Computed values

formula & space group & case & theory & remark & E$_{ads}$(H$_{2}$O) on a metal or metalloid ion [eV] & E$_{ads}$(H$_{2}$O) − E$_{ads}$(NH$_{3}$) on a metal or metalloid ion [eV] \\
\hline
barium zinc uranium oxide Ba$_{2}$ZnUO$_{6}$ & Fm$\bar{3}$m & (1 1 0) slab & DFT-r2SCAN & with the H2O split & -1.33 & -0.60 \\